Calculated properties

* PdSn2 (Fm-3m): PET-OMAD-S (machine-learned potential) bulk modulus 87 GPa
* CuLuOTe (P4/nmm): hybrid DFT (HSE06) bulk modulus 82 GPa